First-principles data

With HSE06, we obtain for the (010) surface of BiAs3Se6 (space group P21/m) (7.7 Å film) a VBM depth below vacuum of 5.6 eV.
With Stillinger-Weber (force field), we obtain for Cd8TeSe4S3 (space group Cm) a shear sound speed (polycrystalline) of 2.437 km s⁻¹ and a θD from the mean sound velocity of 267.6 K.